Q: What does rev-vdW-DF2 give for the band of the bend of OH bonded to Si (mixed with the Si-O stretch of OH bonded to Si; motion of the slab's own bonds; the 3rd highest in wavenumber of 3 such; one mode per cell) at the reacting site before the step (O)2Hf(NEtMe)2* + H2O → (O)2Hf(NEtMe)(OH)* + HNEtMe (earlier: Hf(NEtMe)4 binds at O-H and loses NEtMe as HNEtMe, then the grafted group loses NEtMe as HNEtMe to another O-H) on amorphous SiO2 with 4.1 OH per nm² (1.5 nm² cell) (remark: such values missed their lab check in r2SCAN+rVV10; one small patch, and a learned potential made the glass; less sure, as it couples to atoms that were held)?
A: The band position (harmonic approximation) is 840 cm⁻¹.